DFT results

When a surface Co atom (bonded to 9 Co, and to Mo of the adsorbate; 0.2 Å below the adsorbate-free surface's top heavy atom) beside the adsorbed product of the step MoCl4* → MoCl3* + Cl* (earlier: MoCl5 dissociates at its bond to Cl) on pristine cobalt (0001) substrate (coverage = 1.19/nm2) is calculated with r²SCAN ΔSCF on r²SCAN+rVV10 geometries (remark: its lab check passed, but had no case like this; its calibration, in a metal, may not carry over; the product may have lower forms; about the mean of a spin-split line), the Co 2p3/2 core-level binding energy relative to EF (calibrated against one experimental peak) is 778.67 eV.